First-principles data

The reaction NH3(g) → NH2* + H* (dissociative adsorption; NH2 goes to the Si atom and H to the Ge atom) at the two atoms of one dimer (bare Si and bare Ge) on otherwise hydrogen-covered silicon (001)-(2×1) surface (surface supercell of 2.36 nm²) was studied in transition-state theory on rev-vdW-DF2//r²SCAN+rVV10 (remark: r2SCAN+rVV10 missed its lab check on barriers), where its log10(rate/s⁻¹) per free site from the gas at 1 Torr, 600 °C equals 4.4, its log10(rate/s⁻¹) per free site from the gas at 1 Torr, 800 °C equals 4.1, its log10(rate/s⁻¹) per free site from the gas at 1 Torr, 1000 °C equals 3.9, its base-10 logarithm of the rate constant (s⁻¹) at 400 °C, with the adsorbed state as the initial state equals 6.7, its base-10 logarithm of the rate constant (s⁻¹) at 600 °C, with the adsorbed state as the initial state equals 8.1 and its base-10 logarithm of the rate constant (s⁻¹) at 800 °C, with the adsorbed state as the initial state equals 9.0. Within r²SCAN, a Zn atom (bonded to 4 O at 1.89 to 2.25 Å) in amorphous multicomponent oxide with In, Ga and Zn cations in a mole ratio of 2:1:1 (pristine structure from quench run 7) (remark: such values missed their lab check; a learned potential made the glass) is found to have a QCC C_Q for Zn-67 of -34.2 MHz and an asymmetry parameter η of the electric field gradient tensor of 0.55. Within CCSD(T)//ωB97X-D3(BJ), the gas-phase dissociative electron attachment e⁻ + SbF2Cl → SbF2 + Cl⁻ (remark: not checked against measurements) is found to have a 0 K thermochemical threshold energy of 0.10 eV. the gas-phase reaction BH2(OMe) → BH3 + HCHO was studied in ωB97M(2)//ωB97M-V (remark: not checked against measurements; the saddle lies below the separated products), where its ΔH‡_298K for a single step equals 237.1 kJ mol⁻¹.